Simulation summary

According to LDA, a neutral O vacancy (next to 1 Hf, 1 Ti and 1 V) in HfTi2VO8 (Cmmm) (24-atom cell, from the pure elements) has a defect formation energy of 5.52 eV.

According to PBE, a P_Nb× center (site 7 of 8) in ordered NbAs0.375P0.625 (Cm) (32-atom host supercell, chemical potentials taken from the elemental phases) (remark: doubtful: it includes the strain energy of another functional's geometry) has a defect formation energy of 4.20 eV.

At the PET-OMat-S (machine-learned potential) level, a neutral Sb-on-As antisite in In4P2AsSb (Pm) (32-atom cell, from the pure elements) shows a defect formation energy of 0.39 eV.

At the PET-MAD-S 1.6 (machine-learned potential) level, a neutral F interstitial in CdHgSe2 (P-4m2) (32-atom cell, from the pure elements) shows a defect formation energy of -2.06 eV.